DFT results

* InGa2P3 (I-4m2), +3% (001) biaxial strain: GGA-PBEsol average volume per atom 22 Å³ per atom